DFT results

Cu2 Ga1 La2 in P4/mbm, point defect Ge_Ga, 1 in 6 by HSE06 => density of electronic states g(E) within roughly 0.4 eV on either side of the Fermi level 0.545 states/eV per atom
Ga3 La4 Tl1 in Pmm2 by vdW-DF-cx => density of electronic states g(E) within roughly 0.4 eV on either side of the Fermi level 1.120 states/eV per atom
D019 Ni₃In, point defect Co_Ni, 1 in 18 by PBEsol => energy of substitution 0.43 eV
Ag2Se in Pnma, (010) surface, 7.2 Å film by PBEsol => electron work function 4.87 eV
Pd2 Se1 Sn2 Te7 in P1 by MS-B86bl (remark: doubtful: it includes the strain energy of another functional's geometry) => formation energy -0.17 eV atom⁻¹
Pt6 V1 W1 in P6̄m2 by r2SCAN+SOC => density of electronic states g(E) within roughly 0.4 eV on either side of the Fermi level 0.760 states/eV per atom
As2 Mg2 Sr1 (101̄1) surface in P3̄m1, 13.5 Å film by HISS => theoretical electronic band gap 2.36 eV
CsRbAuP in Amm2, neutral Au-on-Cs antisite, 32-atom cell by r2SCAN0 => theoretical largest eigenvalue gap in the neighborhood of the Fermi level 2.219 eV, theoretical ε(lowest unoccupied) − ε(highest occupied) 2.219 eV
Al5P3As2 in C2, (100) surface, 17.6 Å film by rSCAN (remark: doubtful: it includes the strain energy of another functional's geometry) => specific surface energy 1.61 J m-2
Fe4 Si2 Zr1 (100) surface in P4₂/mnm, 10.3 Å film by PBEsol => density of electronic states g(E) within roughly 0.2 eV on either side of the Fermi level 0.829 states/eV per atom, spin polarisation near the Fermi level -8.24 %, maximum local spin moment 2.231 μ_B
Ca1 Fe1 O5 Sb1 in C2/c by PBEsol => maximum local spin moment 3.634 μ_B
L12 Fe₃Ga in Pm3̄m, point defect Hg_Ga, 25% Hg by HSE12 => total magnetization of the cell 35.88 μ_B, maximum local spin moment 3.213 μ_B
Ag1 Ga2 La1 Rh1 in Cmme, point defect Cu_Ag, 1 in 6 by HSE12 => density of electronic states g(E) within roughly 0.4 eV on either side of the Fermi level 0.387 states/eV per atom
Al1 Cu4 Zn4 (110) surface in I4/mmm, 11.0 Å film by r2SCAN+D4 (remark: doubtful) => electron work function 4.44 eV
Sn2TiO4 in P42/mbc, Ta substituting for Sn, 1 in 8 by r2SCAN+D3(BJ) (remark: doubtful: a missing or small moment may come from starting with too little spin, or none) => energy of substitution 0.71 eV
Co1 Ge3 La1 in I4mm, point defect In_Ge (5-fold site), 1 in 15 by SG4 (remark: doubtful: it includes the strain energy of another functional's geometry) => energy of substitution 0.97 eV
Cu2GeS3 in Fdd2, (010) surface, 5.6 Å film by PET-OMAD-S (machine-learned potential) => specific surface energy 0.42 J m-2
Au6 Pd1 in P4/mmm by PBEsol => average volume per atom 17.9 Å³/atom
TiPt8 in I4/mmm, Li substituting for Pt (next to 11 Pt and 1 Ti), 4.17% Li by HSE12s => density of electronic states g(E) within roughly 0.4 eV on either side of the Fermi level 0.551 states/eV per atom
Co1 Na3 O2 (100) surface in P4₂/mnm, 13.9 Å film by r2SCAN (remark: doubtful: the cells may be in different spin or electronic states, so their differences needn't come from the stated change) => specific surface energy 0.51 J m-2
B2 Rh5 Sc2 V1 in P4/mbm, neutral antisite vanadium on the rhodium sublattice (14-fold site), 40-atom cell by r2SCAN (remark: doubtful) => density of electronic states g(E) within roughly 0.4 eV on either side of the Fermi level 0.401 states/eV per atom, spin polarisation near the Fermi level 0.91 %, total magnetization of the cell 3.721 μ_B, maximum local spin moment 1.523 μ_B
Ni9 W4 (101̄1) surface in R3̄m, 11.8 Å film by r2SCAN => density of electronic states g(E) within roughly 0.2 eV on either side of the Fermi level 1.062 states/eV per atom
Cd3 Mg3 S2 Se4 in P3m1, point defect Cl_S (next to 4 Mg), 1 in 8 by r2SCAN (remark: doubtful) => energy of substitution 1.33 eV
Al1 Pt2 Sr1 Ti1 in I4̄m2, point defect V_Sr⁰, 25-atom cell, from the pure elements by HSE06 (remark: doubtful: it includes the strain energy of another functional's geometry) => defect formation energy 3.22 eV